{"compound": "KBaAs", "space_group": "P-62m", "system": "on the lattice of KBaSb", "method": "r2SCAN meta-GGA", "single-crystal elastic constant C44 [GPa]": 5.29}
{"compound": "Na2Se5", "space_group": "C2/m", "system": "+0.75% shear strain between [001] and [010]", "method": "HSE06 hybrid DFT", "theoretical direct gap E_g,dir [eV]": 1.610, "median ħω of optical transitions [eV]": 3.555, "E_strain [meV/atom]": 0.015, "shear stress [GPa]": 0.032}
{"compound": "C10H8Br2Cl2N2Pd", "space_group": "P-1", "system": "pressurized to 2 GPa", "method": "r2SCAN+D3(BJ)", "remark": "doubtful", "m_e* [mₑ]": 6.62}
{"compound": "MnFe2CoNi", "space_group": "Fmm2", "system": "uniaxial [010] strain of +1%", "method": "HSE06 hybrid DFT", "net magnetization [μB/atom]": 2.36}
{"compound": "V11Mo", "space_group": "Immm", "system": "uniaxial [010] strain of +0.75%", "method": "DFT (PBEsol)", "DOS within ~0.4 eV of E_F [states/eV per atom]": 1.509, "E_strain [meV/atom]": 0.512, "uniaxial stress (+ tensile, − compressive) [GPa]": 1.567}
{"compound": "Hf2ZrTiO8", "space_group": "Pm", "system": "+2% uniaxial strain along [001]", "method": "r2SCAN meta-GGA", "m_e* [mₑ]": 1.46}
{"compound": "Mg3HfRh8", "space_group": "P3m1", "method": "MACE-MPA-0 (machine-learned potential)", "bulk modulus [GPa]": 149}
{"compound": "Pb3Cd3S2Se4", "space_group": "P-3m1", "method": "HSE06 hybrid DFT", "E_f [eV atom⁻¹]": -0.58}
{"compound": "wurtzite gallium phosphide", "space_group": "P6_3mc", "method": "DFT (PBEsol)", "m_e* [mₑ]": 0.18, "measured": "GaP (F-43m): electron mass 0.25 m_e (n-type, cyclotron mass, B along [100], pulsed-field cyclotron resonance)"}
{"compound": "Ba3CaTe4", "space_group": "P4/mmm", "method": "TASK", "m_e* [mₑ]": 0.39}
{"compound": "Co2NiCu2Al5", "space_group": "Cm", "method": "r2SCAN+rVV10", "mean atomic volume [A^3/atom]": 12.9}
{"compound": "Ga4S3Se2Te", "space_group": "Cm", "system": "same cell size and shape as In4S3Se2Te", "method": "rev-vdW-DF2", "mean NN distance [angstrom]": 2.455, "average distance from the Ga site to the atoms in its nearest-neighbour shell [angstrom]": 2.691}